Formula & Symmetry & System & Method & Remark & Result \\
\hline
rhombohedral TaNb$_5$C$_6$ & R32 & -1.5% biaxial strain in the (0001) plane & PBEsol & - & N(E) within ~0.4 eV of E$_F$ 0.411 states/eV per atom; energy relative to the unstrained structure 11.00 meV atom⁻¹; ⟨σ$_∥$⟩ (tension positive) -9.252 GPa \\
Ta8Te3 & R-3m & - & vdW-DF-cx & - & N(E) within ~0.4 eV of E$_F$ 0.984 states/eV per atom \\
Ni6Mn5Fe & C2/m & - & HSE06 & doubtful: it relaxed to a cell whose proportions differ from the given one's by over 8% & N(E) within ~0.4 eV of E$_F$ 0.226 states/eV per atom; spin polarisation near the Fermi level -5.09 %; largest on-site spin moment 4.056 Bohr magnetons \\
trigonal Cu$_5$Co$_7$ & P3m1 & - & MN15-L & - & N(E) within ~0.4 eV of E$_F$ 0.649 states/eV per atom; spin polarisation near the Fermi level -61.09 %; largest on-site spin moment 2.013 Bohr magnetons \\
tetragonal Ba$_8$LaYC$_{10}$ & P4 & - & r²SCAN & - & N(E) within ~0.4 eV of E$_F$ 1.056 states/eV per atom \\
tetragonal VCrPt$_2$ & P4/mmm & - & rev-vdW-DF2 & doubtful: the run may have ended in a false, metastable or unconverged electronic or spin state & N(E) within ~0.4 eV of E$_F$ 0.993 states/eV per atom; spin polarisation near the Fermi level 14.19 %; largest on-site spin moment 0.793 Bohr magnetons \\
monoclinic SrLaZn$_2$Si$_2$ & C2/m & - & r²SCAN & - & N(E) within ~0.4 eV of E$_F$ 0.424 states/eV per atom; total-energy difference E − E(ordered P$\bar{3}$m1) 16.45 meV atom⁻¹ \\
Pt4NiAg & P4/mmm & spins ferromagnetic & LAK & - & N(E) within ~0.4 eV of E$_F$ 0.752 states/eV per atom; spin polarisation near the Fermi level -23.03 %; largest on-site spin moment 1.152 Bohr magnetons \\
C7Si5 & Pm & - & r²SCAN & - & N(E) within ~0.4 eV of E$_F$ 0.145 states/eV per atom \\
tetragonal La$_8$AsP$_3$Sb$_4$ & I4/mmm & on the lattice of Y8AsP3Sb4 & HSE06 & - & N(E) within ~0.4 eV of E$_F$ 0.110 states/eV per atom \\
tetragonal MnFe$_8$Pt$_3$Pd$_4$ & P4mm & on the lattice of MnFe8Co3Pd4 & r²SCAN & - & N(E) within ~0.4 eV of E$_F$ 0.676 states/eV per atom; spin polarisation near the Fermi level -60.92 %; largest on-site spin moment 3.253 Bohr magnetons \\
tetragonal Co$_9$B$_2$Ge$_4$ & I$\bar{4}$2m & +3% uniaxial strain along [001] & r²SCAN & - & N(E) within ~0.4 eV of E$_F$ 0.619 states/eV per atom; spin polarisation near the Fermi level -33.01 %; largest on-site spin moment 0.954 Bohr magnetons; energy relative to the unstrained structure 6.802 meV atom⁻¹; σ (uniaxial, tension positive) 6.343 GPa \\
trigonal Sn$_4$SSe$_6$Te & P3m1 & - & HSE06+D3(BJ) & - & N(E) within ~0.4 eV of E$_F$ 0.105 states/eV per atom \\
monoclinic Cr$_3$W$_6$Re$_2$ & C2/m & - & vdW-DF-C09 & - & N(E) within ~0.4 eV of E$_F$ 0.863 states/eV per atom \\
orthorhombic Cu$_2$ZnGaTe$_4$ & Fmm2 & - & PBEsol & - & N(E) within ~0.4 eV of E$_F$ 0.411 states/eV per atom \\
tetragonal HfZrNb$_2$Ga$_2$ & I4mm & - & PBEsol & - & N(E) within ~0.4 eV of E$_F$ 0.751 states/eV per atom; total-energy difference E − E(ordered P4/mmm) -0.048 meV atom⁻¹ \\